- gaseous AlCl2(iPr-amd)⁻, doublet, anion of: dichloro(N,N'-diisopropylacetamidinato)aluminium: ωB97X-D3(BJ) (remark: the ion is at best metastable) stockholder (Hirshfeld) charge on Al 0.43 e, Hirshfeld charge on each Cl atom -0.33 e, net Hirshfeld charge of the N,N'-di(isopropyl)acetamidinato ligand -0.77 e, Hirshfeld atomic spin population of aluminum 0.04, lowest Hirshfeld spin population on a single Cl atom 0.00, highest chlorine atomic spin population (Hirshfeld) 0.01
- GaAs, Ti_Ga defect, charge 0, spin 1/2, about D2d symmetry, nucleus: Ga with 4 As at 2.45 to 2.46 Å, 4.01 Å from the atom with the most spin, mean of 4 alike: PBEsol on HSE06 geometries (remark: a mean over unlike nuclei or directions; another electronic state than HSE06's; the isotropic part lacks core polarization) gallium-69 contact hyperfine constant 78.8 MHz, ⁶⁹Ga anisotropic hyperfine parameter b (A∥ = a + 2b) 1.13 MHz
- ordered Hf0.5Zr0.5O2 in Pc, #7, Rh_Hf defect, total magnetization (μB): 1 for q = -2, 0 for q = -3, metastable minimum for q = -2: r2SCAN meta-GGA (remark: the host also self-traps holes; such energies were too low in their lab check) vertical photoluminescence energy for hole capture at charge -3 1.70 eV, vertical photoionisation energy for hole release from charge state -2 3.93 eV
- bare copper (111) substrate, band of the symmetric C-H stretch of CH3 bonded to C (one mode per cell) at the reacting site after the step EtSH → SEt* + H* (EtSH dissociates at a bond to H), 0.9 nm² supercell: DFT (PBEsol) (remark: not checked against measurements; the product may have lower forms) out-of-plane IR intensity per cell 0.3 km/mol
- Me-amd adsorbed on Si-terminated NiSi2(111) precovered with 5.2 Cl per nm², 1.15 nm² cell, Me-amd: N,N'-dimethylacetamidinate: rev-vdW-DF2 shortest N-Si distance (adsorbate N, surface Si) 1.84 Å, r_max(C–N), adsorbate-internal bonds 1.48 Å, intra-adsorbate C–C bond length 1.50 Å
- perovskite SrZrO3 with 1 Ce for Zr in 8 formula units, stress-free, space group P-1, pseudocubic axes a ≤ b ≤ c: PBEsol on r2SCAN+rVV10 geometries (remark: this method missed its lab check) optical relative permittivity parallel to a 4.73, high-frequency dielectric constant along b 4.77, optical-frequency dielectric constant for E ∥ c 4.77
- the aqueous cleavage of the Ga-Sb bond of Ga(OH)2(H2O)-SbH2 (a cluster model of GaSb) by HBr, 3 further explicit waters, etchant at 1 mol/L, its parts already together, a path on which the metal first binds the new group: ωB97M-V/SMD//B3LYP-D4 (remark: this method missed its lab check; includes the metal's uptake of water; the metal may hold too few waters) electronic energy of the product complex relative to the isolated reactants -74.8 kJ/mol
- a Ge dangling bond (backed by two Si and one Ge) near the interface of SiO2 on relaxed Si0.75Ge0.25(001), 0.9 Å into the Si0.75Ge0.25 from interface 1, total charge 0, reaction: Ge• + HCl → Ge-Cl + H: HISS (remark: one path at one site in one model; the released atom ends up bonded, not free; an end point may not be fully relaxed; the climb out of an intermediate well exceeds this barrier; more than one step, with one saddle converged; the path dips below its start; not checked against measurements) activation energy of the forward reaction 0.42 eV
- glassy In2O3, In atom (bonded to 5 O at 2.06 to 2.21 Å), defect-free quenched configuration #7: r2SCAN meta-GGA (remark: such values missed their lab check, which had only other elements; a learned potential made the glass) C_Q(¹¹⁵In) -188 MHz, asymmetry parameter η of the electric field gradient tensor 0.55
- amorphous Ga-Zn oxide (Ga:Zn = 1:1), O atom (of a hydroxyl; neighbours Ga at 1.87 Å (which has 4 O), Zn at 2.00 Å (4 O); H at 0.966 Å; 0.97 Å from the defect) at interstitial H (charge +1; as a hydroxyl; nearest metals Ga at 2.4 Å, Zn at 2.6 Å, Ga at 3.2 Å, Zn at 3.4 Å and Zn at 3.6 Å): r2SCAN meta-GGA (remark: not checked against measurements; a learned potential made the glass; includes a lasting rearrangement of the glass; without the cell's charged background, about 0.2 eV higher per unit of positive charge; with the core hole its sign may differ) initial-state ΔBE(O 1s) vs. the O mean in the defect-free film 0.72 eV, O 1s BE shift (initial state only, same atom, defective minus pristine) 1.01 eV
- breaking of the W–O bond in the WO3 model compound WO2(OH)-OWO2OH by ethanoic acid under aqueous conditions, 3 additional explicit waters, etchant concentration 1 mol/L, via initial coordination of the entering group to the metal: ωB97M-V/SMD//B3LYP-D4 (remark: this method missed its lab check; includes the metal's uptake of water; the metal may hold too few waters; forms with a further bridge, which can be much lower, were left out) ΔGPC relative to isolated reactants (T = 25 °C) -21.4 kJ/mol
- gas-phase dissociative ionization e⁻ + TiH(iPr)3 → TiH(iPr)2 + iPr⁺ + 2 e⁻: B2GP-PLYP-D3(BJ)//ωB97X-D3(BJ) (remark: not checked against measurements) 0 K thermochemical threshold energy 9.85 eV